Simulation summary

* LaScAgGa (space group No. 216), (110) surface, 12.6 Å film: HISS E_vac − EF 3.22 eV
* La3Pt2Si4 (space group No. 12), (001) surface, 8.3 Å film: r²SCAN+SOC E_vac − EF 3.57 eV
* InSn2, (001) slab, about 7 Å thick, with Pb for the outermost Sn: DFT-PBEsol E_vac − EF 3.65 eV
* CsCuCoS2 (space group No. 119), (100) surface, 3.8 Å film: DFT-PBEsol E_vac − EF 4.04 eV
* YB6 (space group No. 221), (110) surface, 11.5 Å film: DFT (LDA) E_vac − EF 5.42 eV [experimental value: YB6 (Pm-3m): work function = 2.22 eV (thermionic emission)]
* AuBi (space group No. 225), (110) surface, 14.4 Å film: DFT (r2SCAN) E_vac − EF 4.46 eV
* BaSr2Zn4 (space group No. 71), (100) surface, 4.4 Å film: hybrid DFT (HSE06) E_vac − EF 2.53 eV
* PdAu (space group No. 51), (100) surface, 11.7 Å film: MS1 E_vac − EF 5.27 eV
* Co3Ni2Si5 (space group P4/mmm), (110) surface, 7.9 Å film: DFT (LDA) E_vac − EF 4.97 eV
* Mo2RuCu (space group P4mm), (110) surface, 4.5 Å film: optB88-vdW E_vac − EF 4.43 eV
* Ta4W, (100) slab, about 7 Å thick ({210} on the underlying cubic axes), with Mo for the outermost Ta: hybrid DFT (HSE06) E_vac − EF 4.13 eV
* TiWN2 (space group No. 156), (11-20) surface, 7.6 Å film: r²SCAN+D3(BJ) E_vac − EF 3.67 eV